* CHOH(ads) → COH(ads) + H(ads) on Al/Cu-terminated θ-CuAl2(101): RPBE//rev-vdW-DF2 (remark: not checked against measurements) ΔrE for separately adsorbed species 0.66 eV